DFT results

When Ag4HgGe2S7 (space group Cc, #9) is calculated with TASK, the computed excess of the least direct gap over the band gap in TASK is 0.07 eV. When Mg2Ga2Te5 (space group P-3m1, #164) is calculated with TASK, the computed excess of the least direct gap over the band gap in TASK is 0.00 eV. We ran TASK on MgZnSeS (space group P3m1, #156) and found that its computed excess of the least direct gap over the band gap in TASK is 0.00 eV. When SnWO4 (space group Pnna) is calculated with TASK, the computed excess of the least direct gap over the band gap in TASK is 0.04 eV. When Na2HgGeO4 (space group I-4, #82) is calculated with TASK, the computed excess of the least direct gap over the band gap in TASK is 0.13 eV.